Simulation summary

[Ga(C$_{7}$H$_{4}$O$_{3}$)(H$_{2}$O)$_{4}$]⁺(aq), octahedral, singlet, ligand bound by 1 carboxyl O and 1 phenolic O; ligand, in any protonation state: salicylate; B3LYP-D4/C-PCM with no outer waters; computed Ga–O(phenol) bond length 1.877 Å; Ga–O(carboxyl) bond length 1.902 Å; d$_{min}$(Ga–OH2) 2.038 Å; length of the longest gallium–water bond 2.064 Å